Simulation summary

## full-Heusler TiNi2Sn, (110) facet, 4.3 Å slab
r²SCAN results
surface energy: 1.52 J/m²

## W2Ga2Al7 (C2/m, No. 12), (010) facet, 12.2 Å slab
HSE results
remark: doubtful: it includes the strain energy of another functional's geometry
surface energy: 1.46 J/m²

## Nb2PdSi2 (P4/mbm, No. 127), (100) facet, 12.8 Å slab
GGA-PBEsol results
calculated band gap: 0.00 eV

## ZnIn6SiN8 (P-42m, No. 111), Si-site Al, 1 in every 4 substituted
GGA-PBEsol results
remark: doubtful: the moment doesn't fit the electron count, so bands are partly filled on this k-mesh
net spin moment of the cell: 1.13 μB
largest spin moment on one atom: 0.060 μB